Simulation summary

r2SCAN predicts that a Si vacancy with added 4 H near the interface of SiO2 on the polar faces of 4H-SiC (3.2 Å deep in 4H-SiC, interface 1, Si-face (0001) 4H-SiC/SiO2) (remark: one site in one model; not checked against measurements) has a passivation reaction energy (negative if exothermic) exchanging atoms with H2 molecules (Fermi level at mid-gap of 4H-SiC) of -6.41 eV.
scalar-relativistic ωB97M-V gives an isolated neutral Sn–Lu atom pair (head-on approach along the lowest potential curve found, at the stated c.m. energy) (remark: not checked against measurements) a distance of closest approach (at 1000 eV) of 0.731 Å and a distance of closest approach (at 3000 eV) of 0.538 Å.